First-principles data

With a learned potential, which relaxed it where DFT didn't, we obtain for GeSb2O5 [Cc] a volume after relaxation with a machine-learning potential only of 14.42 Å³/atom, a formation energy ΔEf predicted by a machine-learned interatomic potential (MLIP) for its own relaxed structure of -1.631 eV atom⁻¹ and an energy above the convex hull after relaxation with a machine-learned potential alone of 51 meV per atom.

With r²SCAN+rVV10, averaged at 300 K, we obtain for tetragonal caesium silver bismuth bromide an average effective mass of holes of 0.43 m₀.

Calculations on PbCdF4 [R-3m] with r²SCAN yield a magnetic moment per atom of 0.00 Bohr magnetons per atom.

With r²SCAN, we obtain for RaOs4Sb12 [Im-3] a volume per atom of 24.6 Å³/atom.

With G0W0@r²SCAN, we obtain for ScOBr [Pmmn] a minimum over k of Ec(k) − Ev(k) in r2SCAN-based G0W0 of 6.34 eV and a r2SCAN-based G0W0 direct–fundamental gap difference of 0.03 eV.

Calculations on LaAcNi4P4 [Cmmm] with r²SCAN yield a calculated energy gap of 0.00 eV.

Calculations on Ba3BeO3Te [P6_3/mmc] with r²SCAN yield a magnetic moment per atom of 0.00 Bohr magnetons per atom.

With r²SCAN, we obtain for Ni2BiTe [P-6m2] a ΔHf of -0.08 eV atom⁻¹.

Calculations on NaCo(CO3)2 [P-3] with r²SCAN yield a magnetic moment per atom of 0.00 Bohr magnetons per atom.

Calculations on Pd2AgBi [Fm-3m] with r²SCAN yield a minimum over directions of the r2SCAN phonon-limited resistivity ρ at 300 K of 22.95 micro-ohm cm.

Calculations on double perovskite K2NaAlH6 with r²SCAN+rVV10 yield a calculated lowest direct bandgap of 3.49 eV.

Calculations on indium telluride chloride [P3m1] with a calculation of effective masses (r²SCAN on HSE06+D3's structure, without spin-orbit coupling) yield a hole effective mass in the lightest direction of 0.62 m₀, a mh* along the heaviest direction of 3.07 m₀, an energy separation between the highest and second-highest valence bands at the VBM k-point of 0.00 eV, a smallest splitting between the lowest and next conduction bands near the conduction band minimum of 2.52 eV and a closest approach in energy of the top valence band to the next lower band around the VBM of 0.00 eV.

Calculations on Zn2InSbO6 [R3] with r²SCAN yield a crystallographic density Dx of 6.79 g/cm^3, an energy above the convex hull of competing phases of 13 meV per atom and an energy of cohesion of 4.17 eV atom⁻¹.

Calculations on CaAl2Te4 [I-4] with r²SCAN+rVV10 yield a volume per atom of 33.1 Å³/atom.

Calculations on IrSbS [Pmn2_1] with r²SCAN yield a ΔHf of -0.55 eV atom⁻¹.

With r²SCAN+rVV10, we obtain for InTa2S4 [P3m1] a crystallographic density Dx of 7.10 g/cm^3, an energy above the convex hull of competing phases of 50 meV per atom, an energy of cohesion of 5.59 eV atom⁻¹ and a DOS(EF) of 0.45 per eV per atom.